{"compound": "intermetallic Mn3Fe9Co4", "space_group": "Pmmm, #47", "system": "-0.75% uniaxial strain along [001]", "method": "PBE", "volume [Å^3/atom]": 11.4}